Calculated properties

C4H4ClCuN2S (space group P-1) / r2SCAN+rVV10 / elastic constant (C45) -1.7 GPa / elastic constant (C46) -2.9 GPa / elastic constant (C56) -0.7 GPa